Calculated properties

* chalcopyrite AgInSe2 (I-42d), Be substituting for Ag, 1 in 8: DFT-HSE06 (remark: doubtful: it includes the strain energy of another functional's geometry) ΔE_sub 0.5 eV
* Sc3FeSi3 (C2/m, #12), Ta_Sc defect (10-fold site), 1 of 18 replaced: DFT-r2SCAN ΔE_sub 0.8 eV